r2SCAN meta-GGA predicts that the (110) face of La-Ru compound La5Ru2 (C2/c) (La-terminated, with Ru beneath) has an outward shift δz of outer La atoms with respect to mid-slab of -0.24 Å.

r2SCAN meta-GGA gives the (01-11) face of potassium sodium thorium fluoride (KNaThF6) (P-3) (F-terminated, with KF2 beneath) an outward shift δz of outer F atoms with respect to mid-slab of 0.86 Å.

r2SCAN meta-GGA gives the (201) face of titanium vanadium nitride (Ti3VN4) (Cmmm) (Ti3VN4-terminated, with Ti3VN4 beneath) an outward shift δz of outer N atoms with respect to mid-slab of 0.05 Å, an outward shift δz of outer Ti atoms with respect to mid-slab of -0.11 Å and an outward shift δz of outer V atoms with respect to mid-slab of -0.13 Å.

r2SCAN meta-GGA predicts that the (010) face of vanadium aluminum germanide (V2Al5Ge5) (Cmcm) (Al-terminated, with Ge and 2 Al beneath) has an outward shift δz of outer Al atoms with respect to mid-slab of -0.13 Å.

r2SCAN+U predicts that a (01-12)-oriented BaNi2O8P2 surface (R-3) (O-terminated, with Ni beneath) has an outward shift δz of outer O atoms with respect to mid-slab of 0.00 Å.

r2SCAN meta-GGA gives the (100) surface of CaMg4Sn2 (P42/mnm) (ending in half a plane of Ca over Mg) an outward shift δz of outer Ca atoms with respect to mid-slab of -0.48 Å.

r2SCAN meta-GGA predicts that the (110) surface of RhVO4 (Cmcm) (ending in V over O) has an outward shift δz of outer V atoms with respect to mid-slab of -1.30 Å.

r2SCAN meta-GGA predicts that a (010)-oriented monoclinic indium vanadate surface (C2/m) (terminated by 2 O (out of 6 O), with In, a half-occupied layer of V, 4 O (out of 6 O) and In2V2O4 beneath) has an outward shift δz of outer O atoms with respect to mid-slab of 0.04 Å.

r2SCAN meta-GGA predicts that the (-111) face of nickel palladium silicide (Ni7PdSi8) (P-1) (Ni2Si2-terminated, with Ni2Si2 and 2 Si beneath) has an outward shift δz of outer Ni atoms with respect to mid-slab of -0.29 Å.

r2SCAN meta-GGA predicts that the (100) face of Y-Pd-In compound Y5Pd2In4 (Pbam) (Y-terminated, with In beneath) has an outward shift δz of outer Y atoms with respect to mid-slab of -0.46 Å.

r2SCAN meta-GGA predicts that the (100) face of Ce-Sn compound CeSn3 (Pm-3m) (terminated by a half-occupied layer of CeSn, with 2 Sn beneath) has an outward shift δz of outer Ce atoms with respect to mid-slab of -0.39 Å and an outward shift δz of outer Sn atoms with respect to mid-slab of -0.25 Å.

r2SCAN meta-GGA gives a (10-2)-oriented O5SiSnSr surface (C2/c) (terminated by 2 O, with SrSnSiO beneath) an outward shift δz of outer O atoms with respect to mid-slab of 0.14 Å.

r2SCAN meta-GGA predicts that the (100) surface of BaTeO4 (P21/c) (ending in O over Ba) has an outward shift δz of outer O atoms with respect to mid-slab of -0.10 Å.

r2SCAN meta-GGA gives the (101) face of Sc-Mg-Rh compound Sc4MgRh5 (P4/mmm) (ScRh-terminated, with ScRh and MgRh beneath) an outward shift δz of outer Sc atoms with respect to mid-slab of -0.08 Å and an outward shift δz of outer Rh atoms with respect to mid-slab of -0.28 Å.

r2SCAN meta-GGA predicts that a (110)-oriented full-Heusler AlMnNi2 surface (AlMnNi2-terminated, with AlMnNi2 beneath) has an outward shift δz of outer Ni atoms with respect to mid-slab of -0.13 Å, an outward shift δz of outer Al atoms with respect to mid-slab of 0.05 Å and an outward shift δz of outer Mn atoms with respect to mid-slab of 0.10 Å.

r2SCAN meta-GGA gives a (110)-oriented AlLa3MgO8Sr surface (Amm2) (AlLa3MgO8Sr-terminated, with AlLa3MgO8Sr beneath) an outward shift δz of outer Al atoms with respect to mid-slab of -0.09 Å, an outward shift δz of outer Sr atoms with respect to mid-slab of -0.15 Å and an outward shift δz of outer Mg atoms with respect to mid-slab of 0.08 Å.

r2SCAN+U gives the (010) surface of Rb2UF6 (Cmcm) (ending in 2 F over 2 Rb) an outward shift δz of outer F atoms with respect to mid-slab of -0.13 Å.

r2SCAN meta-GGA predicts that the (111) face of lanthanum copper oxide (La2Cu2O5) (Pbam) (terminated by O (out of LaCuO), with La, Cu, O, O, LaCu (out of LaCuO) and O beneath) has an outward shift δz of outer O atoms with respect to mid-slab of -0.52 Å.

r2SCAN meta-GGA predicts that the (112) face of Ba-Mg-In compound Ba2Mg3In5 (P-4m2) (terminated by 2 In, with Ba2Mg3In beneath) has an outward shift δz of outer In atoms with respect to mid-slab of -0.21 Å.

r2SCAN meta-GGA predicts that a (112)-oriented AuMg2PtSc2Zn2 surface (P-4m2) (AuMg2PtSc2Zn2-terminated, with AuMg2PtSc2Zn2 beneath) has an outward shift δz of outer Mg atoms with respect to mid-slab of 0.07 Å, an outward shift δz of outer Pt atoms with respect to mid-slab of -0.23 Å and an outward shift δz of outer Au atoms with respect to mid-slab of -0.18 Å.

r2SCAN meta-GGA gives a (100)-oriented N8Si5Sr2 surface (Pmn21) (terminated by a half-occupied layer of Si2N4, with Sr2Si3N4 beneath) an outward shift δz of outer Si atoms with respect to mid-slab of -0.26 Å.

r2SCAN meta-GGA gives a (11-20)-oriented WC-type zirconium monotelluride surface (ZrTe-terminated, with ZrTe beneath) an outward shift δz of outer Zr atoms with respect to mid-slab of -0.56 Å and an outward shift δz of outer Te atoms with respect to mid-slab of 0.35 Å.

r2SCAN meta-GGA gives a (100)-oriented L10 CoNi surface (terminated by a half-occupied layer of Co, with Ni beneath) an outward shift δz of outer Co atoms with respect to mid-slab of -0.15 Å.

r2SCAN meta-GGA gives a (110)-oriented pre-perovskite lead titanate surface (I4/m) (Pb-terminated, with O beneath) an outward shift δz of outer Pb atoms with respect to mid-slab of -0.22 Å.

r2SCAN meta-GGA predicts that the (103) face of yttrium copper silicide (YCu2Si2) (I4/mmm) (Cu-terminated, with Si beneath) has an outward shift δz of outer Cu atoms with respect to mid-slab of -0.31 Å.

r2SCAN+U gives the (100) face of calcium manganese oxide (Ca2Mn3O8) (C2/m) (Ca-terminated, with 4 O beneath) an outward shift δz of outer Ca atoms with respect to mid-slab of -0.37 Å.

r2SCAN meta-GGA predicts that the (011) surface of CaRhO3 (Cmcm) (ending in 2 O over O) has an outward shift δz of outer O atoms with respect to mid-slab of -0.05 Å.

r2SCAN meta-GGA predicts that the (100) face of Sr-Ir-In compound Sr3Ir4In4 (I-43m) (terminated by 2 In, with 2 Ir beneath) has an outward shift δz of outer In atoms with respect to mid-slab of 0.07 Å.

r2SCAN meta-GGA gives the (001) surface of NbSiP (P4/nmm) (ending in P over Nb) an outward shift δz of outer P atoms with respect to mid-slab of -0.07 Å.

r2SCAN meta-GGA predicts that a (10-11)-oriented NiAs-type IrSn surface (terminated by a half-occupied layer of Ir, with Sn beneath) has an outward shift δz of outer Ir atoms with respect to mid-slab of -0.20 Å.

r2SCAN meta-GGA gives the (110) surface of In2Nb3F9 (C2/m) (ending in InF over F) an outward shift δz of outer F atoms with respect to mid-slab of 0.06 Å and an outward shift δz of outer In atoms with respect to mid-slab of -0.37 Å.

r2SCAN meta-GGA predicts that a (01-12)-oriented GaO12P3Zr2 surface (R-3c) (terminated by a half-occupied layer of GaO2, with PO2 beneath) has an outward shift δz of outer O atoms with respect to mid-slab of -0.02 Å and an outward shift δz of outer Ga atoms with respect to mid-slab of 0.55 Å.